First-principles data

crystal & space group & case & functional & remark & result \\
\hline
Zr₂S₃Se & Fmm2, #42 & at 16 GPa & HSE06+D3(BJ) & - & density of states within about 0.2 eV of the Fermi level 0.253 states/eV per atom \\
Hf5C4O & R-3m & on the lattice of Ti5C4O & DFT-LDA & - & density of states within about 0.2 eV of the Fermi level 0.242 states/eV per atom \\
Al₃Cu₂CoTaScLi & Pm, #6 & - & r2SCAN meta-GGA & - & density of states within about 0.2 eV of the Fermi level 0.646 states/eV per atom \\
BaCaPd2Si2 & P4mm & - & LAK & - & density of states within about 0.2 eV of the Fermi level 0.633 states/eV per atom \\
AuAg & P21/m & - & HISS & - & density of states within about 0.2 eV of the Fermi level 0.252 states/eV per atom; mean Fermi velocity 13.11 10⁵ m/s \\
IrRbCsCl₄Br₂ & I4̄m2, #119 & +2.4% biaxial strain in the (001) plane & DFT (PBEsol) & doubtful: the average over energy may be far from the value at the Fermi level itself, and can even change the other way & density of states within about 0.2 eV of the Fermi level 0.800 states/eV per atom \\
Ta₂LaGe₂ & I4/mmm, #139 & +1.5% biaxial strain in the (100) plane & DFT (PBEsol) & - & density of states within about 0.2 eV of the Fermi level 0.342 states/eV per atom; energy relative to the unstrained cell 3.534 meV/atom; mean in-plane stress, positive in tension 1.796 GPa \\
CoAu2Ga2 & P3m1 & - & r²SCAN+SOC & - & density of states within about 0.2 eV of the Fermi level 0.465 states/eV per atom; largest spin moment on one atom 1.617 μB; largest orbital moment on one atom, in size 0.068 μB \\
Ti₄HfC₅ & R3̄m, #166 & - & vdW-DF3-opt2 & - & density of states within about 0.2 eV of the Fermi level 0.150 states/eV per atom \\
epsilon-ditungsten carbide & - & +0.8% uniaxial strain along [0001] & HSE12s & - & density of states within about 0.2 eV of the Fermi level 0.486 states/eV per atom \\
Pb₂FeMn & P4/mmm, #123 & - & DFT (PBEsol) & - & density of states within about 0.2 eV of the Fermi level 0.965 states/eV per atom; mean Fermi velocity 3.267 10⁵ m/s; spin polarisation near the Fermi level -58.21 %; largest spin moment on one atom 3.585 μB \\
NdNiAl2 & Cmcm & - & BEEF-vdW & - & density of states within about 0.2 eV of the Fermi level 1.103 states/eV per atom; spin polarisation near the Fermi level 48.79 %; largest spin moment on one atom 3.219 μB \\